## MnCoSi in Pnma
DFT-HSE06 results
net spin moment: 1.33 Bohr magnetons per atom

## L10 CoNi, 1:1 superlattice
HSEsol results
net spin moment: 1.28 Bohr magnetons per atom
experimental value: Co0.5Ni0.5 (alloy, fcc, Fm-3m): saturation moment per atom = 1.173 μB (298 K)

## Rb₂MnBr₂Cl₂ in I4/mmm, 1:1 superlattice
DFT-r2SCAN results
remark: not the ground state
net spin moment: 0.71 Bohr magnetons per atom

## Fe₃CuSb₄Te₄ in Pm
DFT-HSE06 results
remark: not the ground state
net spin moment: 0.75 Bohr magnetons per atom